Calculated properties

[DFT-PBE] Fe2Pb (space group P63/mmc, hexagonal): magnetic moment = 1.54 μB/atom